crystal & symmetry & theory & result \\
\hline
hexagonal ordered Ba0.5Ca0.5Ag5 & P6/mmm, no. 191 & r²SCAN & r2SCAN resistivity of a square wire of width 8 nm at room temperature 16.4 μΩ-cm \\
tetragonal Hg2GeTe4 & I-4, no. 82 & r²SCAN & V/N 33.6 Å3/atom \\
SrCaGeTa4Si7O28 & P1 & r²SCAN & V/N 14.3 Å3/atom \\
monoclinic Ga8Sn2O15 & C2/c, no. 15 & r²SCAN & crystal density 6.56 g/cm3; ΔE vs. competing phases 177 meV per atom; atomisation energy per atom 4.70 eV atom⁻¹; total DOS at the Fermi energy 0.18 per eV per atom \\